DFT results

* La3SnN in No. 194: r2SCAN+rVV10 plasma frequency 2.40 eV, rms Fermi velocity 3.02 ×10⁵ m/s, resistivity times mean free path 29.0 ×10⁻¹⁶ Ω m², lowest plasma frequency 2.32 eV, highest plasma frequency 2.54 eV, resistivity times mean free path along best axis 24.1 ×10⁻¹⁶ Ω m²